With DFT (PBEsol), we obtain for ZrCo5 (space group No. 65) (remark: without LO-TO splitting) a highest phonon wavenumber at q = 0 (without LO–TO splitting) of 289 cm-1.
Calculations on Cd2SeTe (space group No. 156) (+1.5% shear, axes [0001] and [11-20]) with RS-DDH yield a computed E_g (direct) of 1.083 eV.
With HSE06 hybrid DFT, we obtain for KIn2TiCl6 (space group No. 146) (-1% uniaxial deformation along [1-100]) a net spin moment of 0.10 μB per atom.
With r2SCAN meta-GGA, we obtain for SrAgSn (space group No. 187) (remark: doubtful) a mean Fermi speed of 8.345 10⁵ m/s.